{"compound": "otherwise H-covered Si(110)", "system": "band of the symmetric Si-Cl stretch of Cl bonded to Si (one mode per cell) at the reacting site after the step SiH2Cl2(g) → SiHCl2* + H* (at two bonded surface atoms (bare Ge and bare Ge)), 1.3 nm² cell", "method": "r²SCAN+rVV10", "remark": "the product may have lower forms", "ω_harm [cm-1]": 517, "harmonic freq. (deuterated, H → D) [cm-1]": 508}